DFT results

PBE0-D3(BJ) run on gaseous Ca(Me-amd)2, Me-amd: N,N'-dimethylacetamidinato finished: shortest Ca–N bond distance between the central atom and a ligand = 2.320 angstrom, longest center-to-ligand Ca-N distance = 2.323 angstrom, intrinsic atomic orbital partial charge on the central calcium = 1.75 e, Q_Bader of the central Ca = 1.60 e